Relaxed structures from a DFT study of interstitial Zn at the Al core of the 90° Shockley partial in AlAs (F-43m)

They can include metastable forms and reference structures, such as a clean host or a free molecule. Learned potentials proposed many of the starting structures, and made any amorphous part.

The defect in the dipole's cell (Al288As288Zn, charge +3, net moment 1 μB), relaxed in r2SCAN:
577
Lattice="19.6482 -19.728 0.0167 22.0094 19.728 -0.0284 0 0 16.0645" pbc="T T T"
As 20.426 -16.853 0.012
Al 22.714 -16.013 0.018
As 15.682 -13.56 0.012
As 22.627 -13.556 0.01
Al 18.006 -12.734 0.012
As 10.992 -10.272 0.024
As 17.98 -10.269 0.006
Al 29.539 -6.21 0.018
Al 8.614 -6.142 0.021
As 8.526 -3.668 0.021
As 29.606 -3.746 0.013
Al 3.808 -2.867 0.016
Al 1.089 0.419 0.021
Al 7.813 0.438 0.037
Al 14.192 0.691 0.005
As 35.476 2.831 0.009
Al 37.8 3.707 -0.012
As 30.655 6.114 0.038
As 23.645 6.176 -0.006
As 16.791 6.252 -0.003
Al 19.092 7.037 -0.007
Al 25.976 6.99 0.002
Al 32.992 6.964 0.004
As 12.161 9.44 -0.011
As 19.084 9.478 0.001
As 26.007 9.455 -0.001
Al 14.467 10.233 0.025
Al 21.385 10.297 -0.007
Al 28.333 10.274 0.013
As 28.304 12.746 -0.003
As 21.33 12.752 -0.01
Al 16.726 13.489 -0.005
Al 23.636 13.57 -0.011
As 23.512 16.028 -0.022
Al 18.886 16.831 -0.023
As 3.434 -0.418 0.087
Al 30.639 3.632 0.097
As 14.433 12.673 0.071
Al 31.923 -3.018 0.227
As 32.477 -0.611 0.742
As 34.778 -0.616 1.748
As 12.251 -3.604 1.896
As 28.849 -0.473 1.936
Al 24.381 0.43 1.927
As 10.998 2.928 1.873
As 16.979 -16.844 2.016
Al 19.288 -16.012 2.023
As 19.174 -13.556 2.018
As 26.06 -13.513 1.995
Al 14.48 -12.769 2.021
Al 21.48 -12.731 2.018
As 14.479 -10.285 2.016
As 21.452 -10.274 2.01
As 28.338 -10.26 1.997
Al 16.814 -9.455 2.016
Al 30.654 -9.509 2.008
Al 9.828 -9.419 2.036
Al 23.755 -9.442 2.011
As 30.645 -7.082 2.011
As 16.86 -6.981 2.015
As 23.79 -6.988 2.003
As 9.838 -6.921 2.027
Al 19.199 -6.165 2.008
Al 26.099 -6.182 2.002
Al 12.189 -6.101 1.965
As 5.032 -3.671 2.03
As 19.335 -3.7 2.007
As 26.197 -3.722 1.993
Al 35.151 -3.047 2.016
Al 21.678 -2.862 1.994
Al 28.504 -2.931 2.011
Al 14.678 -2.829 1.963
As 15.142 -0.389 1.977
As 22.027 -0.412 1.976
Al 17.483 0.427 1.984
Al 39.321 0.433 1.974
Zn 10.773 0.463 2.048
As 4.216 2.873 2.004
As 17.784 2.878 2.001
As 24.7 2.878 1.986
Al 34.2 3.583 2.02
Al 20.097 3.714 2.001
Al 27.068 3.681 1.998
Al 6.458 3.777 1.981
Al 13.305 3.801 1.974
As 27.145 6.149 2.006
As 34.151 6.079 2.003
As 13.301 6.227 1.998
As 20.19 6.17 2.003
Al 8.696 7.04 1.969
Al 15.62 7.002 2.008
Al 22.503 7.005 2.004
Al 29.49 6.955 2.049
As 15.616 9.438 2.028
As 29.516 9.442 2.022
As 22.53 9.466 2.004
Al 17.918 10.261 2.011
Al 24.847 10.29 2.006
As 17.871 12.711 2.013
As 24.814 12.756 2
Al 20.162 13.551 2
Al 27.133 13.586 2.007
As 20.039 16.008 1.987
Al 22.325 16.85 1.986
As 21.995 19.304 1.996
Al 32.937 -6.301 2.121
Al 7.353 -2.811 2.066
Al 4.624 0.432 2.072
As 7.028 -0.349 2.201
As 31.768 2.782 2.152
As 32.892 -3.868 2.264
Al 31.079 0.413 2.474
As 11.824 -0.515 3.912
As 38.115 -0.424 3.92
Al 27.704 0.416 3.893
Al 35.736 0.417 3.885
As 20.445 -16.851 4.029
Al 22.737 -16.017 4.038
As 15.68 -13.568 4.024
As 22.63 -13.565 4.025
Al 18.004 -12.74 4.024
Al 24.919 -12.73 4.022
As 10.993 -10.283 4.037
As 17.981 -10.277 4.019
As 24.885 -10.285 4.016
Al 20.302 -9.455 4.017
Al 27.185 -9.485 4.011
Al 13.319 -9.421 4.017
As 27.187 -7.051 4.011
As 20.346 -6.994 4.011
As 13.341 -6.927 4.001
Al 29.502 -6.334 4.019
Al 22.662 -6.163 4.01
Al 15.696 -6.13 4.013
Al 8.674 -6.048 4.041
As 29.492 -3.917 4.002
As 36.285 -3.771 4.046
As 22.789 -3.704 4.001
As 15.795 -3.648 4.009
Al 3.793 -2.877 4.03
Al 11.161 -2.876 3.985
Al 18.187 -2.86 4.006
Al 25.109 -2.88 3.999
As 3.462 -0.421 4.042
As 18.536 -0.409 4.022
As 25.401 -0.425 3.969
Al 1.128 0.425 4.01
Al 14.079 0.435 4
Al 20.903 0.426 3.996
As 28.217 2.838 4.028
As 14.339 2.882 3.977
As 21.213 2.875 4.006
As 35.454 2.858 4.008
As 7.564 3.008 3.995
Al 16.651 3.71 3.996
Al 23.548 3.712 3.998
Al 37.796 3.699 3.988
Al 9.836 3.821 3.971
As 9.867 6.246 3.954
As 16.731 6.158 4.013
As 23.653 6.174 4.007
Al 12.166 7.035 4.001
Al 19.041 6.984 4.007
Al 25.984 6.998 4.011
Al 32.993 6.951 4.019
As 19.06 9.436 4.013
As 12.155 9.461 4.01
As 26.023 9.47 4.011
Al 14.472 10.219 4.043
Al 21.365 10.273 4.011
Al 28.353 10.306 4.022
As 21.32 12.732 4.007
As 28.354 12.795 4.011
Al 16.726 13.503 4.029
Al 23.625 13.558 4.005
As 23.502 16.017 3.995
Al 18.882 16.851 3.985
As 8.692 -3.525 4.05
Al 30.626 3.624 4.148
As 30.65 6.106 4.081
As 14.451 12.649 4.087
Al 31.703 -3.042 4.265
Al 8.046 0.619 4.3
As 31.188 -0.625 4.799
Al 10.363 0.605 5.472
As 28.877 -0.621 5.773
As 34.806 -0.482 5.924
Al 39.298 0.421 5.936
As 10.98 2.946 5.928
As 16.96 -16.853 6.026
Al 19.277 -16.023 6.034
As 19.166 -13.565 6.034
As 26.069 -13.52 6.04
Al 14.515 -12.73 6.033
Al 21.476 -12.741 6.033
As 14.494 -10.258 6.022
As 21.445 -10.284 6.027
As 28.344 -10.274 6.016
Al 23.749 -9.456 6.022
Al 30.652 -9.494 6.038
Al 9.828 -9.427 6.046
Al 16.825 -9.442 6.023
As 30.643 -7.061 6.047
As 16.867 -6.974 6.01
As 23.776 -7.005 6.019
As 9.838 -6.931 6.045
Al 19.204 -6.163 6.015
Al 26.086 -6.216 6.023
Al 12.191 -6.119 6.04
As 26.16 -3.766 6.016
As 5.006 -3.706 6.031
As 19.337 -3.701 6.004
Al 28.468 -3.04 6
Al 21.679 -2.865 6.008
Al 35.126 -2.945 6.034
Al 7.316 -2.835 6.044
Al 14.658 -2.84 6.048
As 22.015 -0.416 6.001
Al 17.406 0.424 6.04
Al 24.347 0.44 5.99
As 4.229 2.877 6.031
As 17.744 2.867 6.01
As 24.682 2.885 6.012
Al 20.072 3.703 6.008
Al 27.037 3.702 6.013
Al 6.488 3.768 6.037
Al 13.254 3.769 5.965
As 13.296 6.202 5.996
As 20.175 6.16 6.015
As 27.135 6.164 6.025
As 34.199 6.158 6.026
Al 8.714 7.017 5.985
Al 15.606 6.989 6.021
Al 22.493 6.992 6.013
As 15.615 9.427 6.047
As 22.521 9.452 6.017
As 29.51 9.455 6.037
Al 17.917 10.245 6.023
Al 24.84 10.274 6.018
As 17.88 12.691 6.025
As 24.802 12.738 6.012
Al 20.163 13.554 6.013
Al 27.12 13.561 6.014
As 20.04 16.016 5.996
Al 22.327 16.855 6
As 22.004 19.314 5.976
Al 32.945 -6.295 6.106
As 12.253 -3.634 6.057
As 6.795 -0.419 6.142
As 15.004 -0.378 6.112
Al 4.499 0.42 6.084
Al 34.277 3.694 6.05
Al 29.477 6.975 6.065
As 32.909 -3.857 6.193
As 31.946 2.833 6.171
Al 32.594 0.455 6.486
As 10.314 -0.412 7.776
As 25.559 -0.419 7.935
Al 27.945 0.421 7.905
Al 35.961 0.397 7.885
Al 9.874 3.795 7.94
As 20.438 -16.852 8.043
Al 22.731 -16.016 8.047
As 15.681 -13.56 8.044
As 22.635 -13.559 8.041
Al 18.005 -12.734 8.041
Al 24.919 -12.694 8.033
As 17.978 -10.269 8.035
As 24.9 -10.25 8.031
Al 13.328 -9.452 8.04
Al 20.3 -9.45 8.033
Al 27.211 -9.461 8.028
As 13.373 -6.977 8.025
As 20.342 -6.987 8.027
As 27.233 -7.008 8.032
Al 15.72 -6.166 8.027
Al 22.662 -6.16 8.026
Al 29.539 -6.213 8.049
As 36.278 -3.796 8.022
As 15.852 -3.7 8.016
As 22.795 -3.697 8.017
As 29.605 -3.748 8.045
Al 3.808 -2.871 8.047
Al 18.218 -2.879 8.019
Al 25.119 -2.864 8.014
Al 10.856 -2.841 7.967
As 18.571 -0.432 8.004
As 38.264 -0.436 7.974
Al 1.094 0.419 8.044
Al 20.903 0.426 7.999
As 35.475 2.83 8.041
As 7.638 2.888 8.023
As 21.199 2.876 8.015
As 28.248 2.859 7.998
As 14.359 3.028 8.012
Al 23.535 3.717 8.017
Al 37.799 3.706 8.018
Al 16.689 3.755 8.018
As 9.864 6.222 7.99
As 16.747 6.192 8.03
As 23.64 6.173 8.025
Al 12.166 7.007 8.005
Al 19.055 7.002 8.025
Al 25.972 6.987 8.034
Al 32.991 6.962 8.038
As 12.16 9.435 8.018
As 19.067 9.451 8.034
As 26.003 9.452 8.031
Al 21.371 10.281 8.025
Al 28.331 10.272 8.045
As 21.324 12.74 8.022
As 28.303 12.743 8.03
Al 16.724 13.487 8.026
Al 23.631 13.563 8.021
As 23.511 16.023 8.01
Al 18.884 16.829 8.008
As 10.991 -10.276 8.058
Al 8.613 -6.143 8.053
As 8.526 -3.673 8.058
As 3.437 -0.421 8.102
Al 7.962 0.429 8.109
Al 30.64 3.631 8.129
As 30.654 6.112 8.07
Al 14.465 10.229 8.055
As 14.433 12.669 8.102
Al 14.082 0.631 8.165
Al 31.922 -3.018 8.259
As 32.476 -0.611 8.774
Al 11.542 0.624 9.585
As 34.777 -0.617 9.78
As 12.256 -3.604 9.918
As 16.978 -16.844 10.045
Al 19.287 -16.011 10.048
As 19.173 -13.555 10.047
As 26.068 -13.519 10.03
Al 21.48 -12.731 10.044
As 21.451 -10.273 10.039
As 28.345 -10.286 10.036
Al 16.815 -9.459 10.046
Al 30.653 -9.512 10.036
Al 23.755 -9.443 10.038
As 30.644 -7.084 10.043
As 16.863 -6.986 10.044
As 23.789 -6.988 10.034
Al 19.201 -6.169 10.037
Al 26.099 -6.183 10.032
Al 12.19 -6.1 9.999
As 19.34 -3.704 10.032
As 26.197 -3.722 10.024
Al 35.15 -3.048 10.047
Al 14.688 -2.859 10.003
Al 21.682 -2.863 10.022
Al 28.503 -2.932 10.043
As 28.848 -0.474 9.967
As 22.038 -0.414 9.99
Al 17.522 0.426 10.019
Al 24.388 0.43 9.95
Al 39.316 0.432 10
As 4.227 2.872 10.038
As 17.764 2.876 10.024
As 24.704 2.878 10.012
As 10.989 2.969 9.965
Al 20.084 3.713 10.025
Al 27.071 3.682 10.027
Al 6.475 3.772 9.994
Al 13.26 3.837 10.029
As 27.147 6.15 10.037
As 34.151 6.078 10.036
As 20.182 6.167 10.032
As 13.306 6.254 10.031
Al 8.715 7.006 10.002
Al 15.622 7.006 10.04
Al 22.497 7.003 10.033
As 22.526 9.462 10.035
Al 17.918 10.261 10.042
Al 24.844 10.287 10.038
As 17.87 12.71 10.044
As 24.811 12.752 10.032
Al 20.161 13.549 10.032
Al 27.13 13.583 10.039
As 20.038 16.006 10.018
Al 22.322 16.848 10.016
As 21.987 19.302 10.014
Al 14.48 -12.771 10.055
As 14.48 -10.289 10.053
Al 9.829 -9.417 10.069
As 9.84 -6.918 10.06
As 5.029 -3.677 10.063
Al 7.349 -2.815 10.095
As 15.192 -0.426 10.051
Al 4.614 0.426 10.085
Al 34.199 3.582 10.052
Al 29.491 6.956 10.081
As 15.618 9.441 10.059
As 29.517 9.444 10.054
Al 32.935 -6.302 10.151
As 7.002 -0.361 10.201
As 31.768 2.781 10.184
As 32.891 -3.869 10.295
Al 31.079 0.412 10.506
As 11.844 -0.42 11.812
Al 27.704 0.417 11.924
Al 35.737 0.417 11.917
Al 24.913 -12.727 12.045
As 24.883 -10.282 12.045
Al 20.302 -9.455 12.048
Al 27.184 -9.487 12.037
As 27.186 -7.052 12.041
As 20.346 -6.994 12.043
As 13.344 -6.922 12.035
Al 22.661 -6.161 12.04
Al 15.705 -6.142 12.047
As 29.491 -3.918 12.035
As 15.815 -3.667 12.042
As 22.789 -3.702 12.033
Al 18.205 -2.865 12.035
Al 25.108 -2.877 12.029
Al 11.18 -2.817 11.98
As 3.431 -0.426 12.049
As 18.596 -0.418 12.038
As 25.4 -0.422 11.999
As 38.117 -0.424 11.951
Al 1.108 0.424 12.03
Al 20.943 0.427 12.017
As 14.35 2.892 12.004
As 21.224 2.879 12.023
As 35.454 2.858 12.04
Al 16.664 3.716 12.034
Al 23.556 3.716 12.022
Al 37.796 3.698 12.019
Al 9.818 3.782 11.96
As 9.876 6.212 12.02
As 16.737 6.164 12.045
As 23.658 6.178 12.034
Al 12.166 7.042 12.031
Al 19.048 6.987 12.041
Al 25.988 7.001 12.041
As 19.062 9.438 12.045
As 12.151 9.466 12.044
As 26.028 9.474 12.042
Al 21.366 10.274 12.043
As 21.319 12.732 12.039
As 28.36 12.803 12.042
Al 23.624 13.556 12.037
As 23.496 16.014 12.026
Al 18.881 16.852 12.016
As 20.437 -16.851 12.056
Al 22.727 -16.014 12.058
As 15.68 -13.569 12.057
As 22.625 -13.562 12.054
Al 18.004 -12.741 12.054
As 10.994 -10.281 12.07
As 17.982 -10.278 12.051
Al 13.319 -9.419 12.052
Al 29.501 -6.335 12.051
Al 8.681 -6.033 12.072
As 36.284 -3.771 12.077
As 8.706 -3.5 12.079
Al 3.785 -2.879 12.059
Al 14.134 0.435 12.065
As 28.217 2.839 12.059
As 7.541 3.016 12.051
As 30.651 6.108 12.113
Al 32.994 6.953 12.051
Al 14.471 10.22 12.072
Al 28.358 10.311 12.053
As 14.45 12.65 12.118
Al 16.725 13.503 12.06
Al 30.626 3.625 12.18
Al 31.702 -3.042 12.298
Al 7.916 0.612 12.293
As 31.187 -0.624 12.832
Al 10.244 0.581 13.34
As 28.876 -0.619 13.806
As 28.34 -10.266 14.046
As 16.871 -6.977 14.048
Al 19.207 -6.163 14.049
As 26.158 -3.761 14.047
As 19.343 -3.701 14.04
Al 28.467 -3.038 14.032
Al 21.684 -2.862 14.042
As 34.808 -0.481 13.958
As 22.024 -0.413 14.04
Al 24.353 0.443 14.024
Al 39.298 0.421 13.97
As 11.022 2.95 14.032
As 17.788 2.88 14.034
As 24.684 2.889 14.042
Al 20.104 3.712 14.031
Al 27.039 3.705 14.045
Al 13.355 3.817 14.013
As 13.308 6.236 14.03
As 20.192 6.17 14.046
Al 8.698 7.028 14.013
Al 22.506 6.999 14.043
As 22.528 9.458 14.049
Al 24.845 10.277 14.05
As 24.803 12.739 14.044
Al 20.165 13.559 14.045
Al 27.119 13.56 14.045
As 20.039 16.019 14.028
Al 22.326 16.858 14.032
As 22.005 19.316 14.01
As 16.957 -16.854 14.058
Al 19.273 -16.023 14.064
As 19.164 -13.564 14.066
As 26.053 -13.506 14.072
Al 14.515 -12.73 14.065
Al 21.472 -12.739 14.064
As 14.496 -10.257 14.055
As 21.443 -10.282 14.059
Al 23.746 -9.453 14.052
Al 30.649 -9.492 14.073
Al 9.833 -9.417 14.077
Al 16.828 -9.444 14.057
As 30.643 -7.059 14.081
As 23.775 -7.001 14.051
As 9.846 -6.915 14.075
Al 32.945 -6.294 14.138
Al 26.084 -6.212 14.051
Al 12.195 -6.087 14.063
As 5 -3.709 14.061
As 12.268 -3.578 14.065
Al 35.127 -2.944 14.067
Al 7.306 -2.836 14.067
Al 14.697 -2.832 14.076
As 6.701 -0.43 14.14
As 15.15 -0.391 14.097
Al 4.428 0.419 14.099
Al 17.497 0.429 14.052
As 4.198 2.879 14.06
Al 34.278 3.694 14.083
Al 6.444 3.787 14.071
As 27.137 6.168 14.057
As 34.2 6.158 14.058
Al 15.628 7.008 14.053
Al 29.48 6.98 14.096
As 15.619 9.442 14.078
As 29.514 9.462 14.069
Al 17.924 10.254 14.054
As 17.882 12.699 14.056
As 32.909 -3.857 14.225
As 31.946 2.833 14.203
Al 32.595 0.455 14.518
As 10.107 -0.469 15.764
Al 11.767 1.325 15.827
Al 27.943 0.422 15.94
Al 35.963 0.398 15.919
As 13.371 -6.962 16.049
Al 10.873 -2.871 16.002
Al 25.118 -2.863 16.048
As 25.556 -0.417 15.974
As 38.268 -0.434 16.011
Al 20.913 0.43 16.042
As 7.598 2.901 16.046
As 28.246 2.86 16.032
As 14.513 3.103 16.038
Al 9.805 3.856 16.012
As 9.858 6.264 16.021
Al 12.176 7.014 16.047
Al 24.906 -12.686 16.07
As 24.896 -10.243 16.063
Al 13.327 -9.443 16.068
Al 20.301 -9.449 16.068
Al 27.204 -9.447 16.056
As 20.343 -6.986 16.063
As 27.23 -6.997 16.061
Al 15.721 -6.161 16.061
Al 22.662 -6.158 16.06
As 36.279 -3.794 16.055
As 15.856 -3.695 16.057
As 22.794 -3.694 16.053
Al 18.223 -2.873 16.054
As 18.587 -0.426 16.053
As 21.21 2.88 16.051
Al 23.542 3.719 16.051
Al 16.802 3.831 16.051
